DFT results

formula & space group & system & method & avg. NN distance rNN [angstrom] & extent of the slab's atomic coordinates along the surface normal [angstrom] & closest atom–atom distance [angstrom] \\
\hline
(110) TiNi2Ga surface & P4/mmm, #123 & 4.3 Å thick film & r2SCAN & 2.424 & 2.609 & 2.392 \\
(11-20) RhNi2Te6 surface & P-31m, #162 & 6.7 Å thick film & r2SCAN & 2.519 & 5.667 & 2.503 \\
(100) HfNb2Si2 surface & P4/mbm, #127 & 6.8 Å thick film & r2SCAN & 2.553 & 5.293 & 2.431 \\
(110) AuAg4 surface & I4/m, #87 & 13.6 Å thick film & r2SCAN & 2.842 & 12.53 & 2.783 \\